Task: estimate the GGA-PBEsol result for the A step (close-packed, with a square microfacet) on the Ti-ended (111) surface of TiN (Fm-3m) (unreconstructed, one layer high, from the vicinal (335) surface with terraces 9.5 Å wide, second lowest-energy edge termination in PBEsol at midway chemical potentials, whose least coordinated atom is Ti with 3 neighbours, with 0.33 more N atoms per period than the crystal and its terraces would have) (remark: such dipoles came out smaller than the few measured ones).
Answer: step dipole per period along the edge (positive values lower the work function) 0.455 D

Q: What does GGA-PBEsol give for the ledge along [1-12] on the (110)-oriented surface of cubic Ir (Fm-3m, #225) (unreconstructed, one layer high, from the vicinal (7 5 -1) surface with terraces 6.6 Å wide) (remark: rough, as it depends on the slab's thickness; such dipoles came out smaller than the few measured ones)?
A: The step dipole per period along the edge (positive values lower the work function) is -0.029 D.

Task: estimate the r²SCAN+rVV10 on rescaled PBEsol geometries result for the [01-1]-oriented step edge, as found on vicinal surfaces inclined toward (111), on the (211) face of cubic W (Im-3m, #229) (unreconstructed, one layer high, from the vicinal (855) surface with terraces 11.8 Å wide) (remark: run without spin, though a magnetic state lies lower; such dipoles came out smaller than the few measured ones).
Answer: step dipole per period along the edge (positive values lower the work function) 0.169 D

Q: What does r²SCAN+rVV10 on rescaled PBEsol geometries give for the [-12-10]-oriented step edge, as found on vicinal surfaces inclined toward (0001), on the (10-11) face of hexagonal Co (P63/mmc, #194) (unreconstructed, terrace ending in a close pair of planes, one layer high, from the vicinal (30-34) surface with terraces 14.5 Å wide, lowest-energy edge termination in PBEsol, whose least coordinated atom is Co with 7 neighbours) (remark: such dipoles came out smaller than the few measured ones)?
A: The step dipole per period along the edge (positive values lower the work function) is 0.086 D.